Simulation summary

| Compound | Space group | System | Method | Remark | Result |
|---|---|---|---|---|---|
| m-hafnium oxide | - | magnesium–tantalum defect pair (MgHf–TaHf), most favourable atomic arrangement for each defect charge | DD-r2SCAN | the pair may not be bound; the supercell may bias an open shell's anisotropy; not checked against measurements | slope of the formation energy with tensile biaxial strain in the (001) plane (charge -3, Fermi level at the valence band top) -89 meV/%; slope of the formation energy with tensile strain under uniaxial stress along [100] (charge -3, Fermi level at the valence band top) -160 meV/% |
| α-alumina | R-3c | chlorine–zirconium defect pair (ClO–ZrAl), most favourable atomic arrangement for each defect charge | DFT-HSE06 | the supercell may bias an open shell's anisotropy; not checked against measurements | slope of the formation energy with tensile biaxial strain in the (001) plane (charge +1, Fermi level at the valence band top) -542 meV/%; slope of the formation energy with tensile strain under uniaxial stress along [100] (charge +1, Fermi level at the valence band top, minimum over orientations) -217 meV/%; slope of the formation energy with tensile strain under uniaxial stress along [100] (charge +1, Fermi level at the valence band top, maximum over orientations) -173 meV/% |
| monoclinic ZrO2 | P21/c | Nb on Zr's site next to Si on Zr's site, in its lowest form at each charge | DD-r2SCAN | the supercell may bias an open shell's anisotropy; not checked against measurements | slope of the formation energy with tensile biaxial strain in the (001) plane (charge 0) 169 meV/%; slope of the formation energy with tensile strain under uniaxial stress along [100] (charge 0) -49 meV/% |
| β-gallium oxide | - | iron–sulfur defect pair (FeGa–SO), most favourable atomic arrangement for each defect charge | DFT-HSE06 | the supercell may bias an open shell's anisotropy; not checked against measurements | slope of the formation energy with tensile biaxial strain in the (001) plane (charge +2, Fermi level at the valence band top) -129 meV/%; slope of the formation energy with tensile strain under uniaxial stress along [100] (charge +2, Fermi level at the valence band top) 25 meV/% |
| cubic yttrium oxide | - | germanium–nitrogen defect pair (GeY–NO), most favourable atomic arrangement for each defect charge | DFT-HSE06 | the supercell may bias an open shell's anisotropy; not checked against measurements | slope of the formation energy with tensile biaxial strain in the (001) plane (charge +1, Fermi level at the valence band top, minimum over orientations) 53 meV/%; slope of the formation energy with tensile biaxial strain in the (001) plane (charge +1, Fermi level at the valence band top, maximum over orientations) 114 meV/%; slope of the formation energy with tensile strain under uniaxial stress along [110] (charge +1, Fermi level at the valence band top, minimum over orientations) 2 meV/%; slope of the formation energy with tensile strain under uniaxial stress along [110] (charge +1, Fermi level at the valence band top, maximum over orientations) 64 meV/% |
| rutile tin dioxide | - | cadmium dopant on a tin site (CdSn), most favourable atomic arrangement for each defect charge | DFT-r2SCAN | the supercell may bias an open shell's anisotropy; not checked against measurements | slope of the formation energy with tensile biaxial strain in the (001) plane (charge 0) -38 meV/%; slope of the formation energy with tensile strain under uniaxial stress along [100] (charge 0) -8 meV/% |
| rock-salt magnesium oxide | - | fluorine–titanium defect pair (FO–TiMg), most favourable atomic arrangement for each defect charge | DFT-r2SCAN | the pair may not be bound; the supercell may bias an open shell's anisotropy; not checked against measurements | slope of the formation energy with tensile biaxial strain in the (001) plane (charge +2, Fermi level at the valence band top, minimum over orientations) -110 meV/%; slope of the formation energy with tensile biaxial strain in the (001) plane (charge +2, Fermi level at the valence band top, maximum over orientations) -78 meV/%; slope of the formation energy with tensile strain under uniaxial stress along [110] (charge +2, Fermi level at the valence band top, minimum over orientations) -52 meV/%; slope of the formation energy with tensile strain under uniaxial stress along [110] (charge +2, Fermi level at the valence band top, maximum over orientations) -37 meV/% |